crystal, symmetry, system, method, remark, volume strain ε_V [%]
trigonal Pd4Au3Ag2In3, "P-3m1, #164", at 6 gigapascals, r2SCAN, -, -3.948
rhombohedral MgInAlO4, "R3m, #160", at 3 gigapascals, PBEsol, -, -1.712
hexagonal Al2BN3, "P63mc, #186", at 4 gigapascals, r2SCAN, -, -1.610
rhombohedral InLiH2F2, "R3m, #160", at 2 gigapascals, PBEsol, -, -3.624
WSTe, R3m, at 1 GPa, PBE+D3(BJ), -, -1.719
scheelite-type SrWO4, -, at 2 gigapascals, PBE, -, -2.926
simple cubic Sb, -, at 3 gigapascals, r2SCAN, "doubtful: the k-mesh, or the interpolation on it, may be too coarse", -5.084
rhombohedral ordered AlAs0.75Sb0.25, "R3m, #160", at 2 gigapascals, PBE, -, -3.009
trigonal In3GaTeSe3, "P3m1, #156", at 0.5 gigapascals, PBE+D3(BJ), -, -1.821
Nb4AlC3 MAX phase, -, at 8 gigapascals, PBEsol, -, -3.199
tetragonal K2AuAlI6, "P4/mmm, #123", at 4 gigapascals, PBE, -, -12.85
Ti4Al2CN, P-3m1, at 2.5 GPa, PBEsol, -, -1.558
hexagonal AgSn2, "P6/mmm, #191", at 6 gigapascals, PBE, -, -8.703
hexagonal Rb4CuPBr3, "P-6m2, #187", at 1 gigapascals, PBE, -, -7.025
tetragonal Co2Ir, "I4/mmm, #139", at 2.5 gigapascals, PBEsol, -, -0.910
cinnabar-type HgTe, -, at 1 gigapascals, r2SCAN, -, -5.125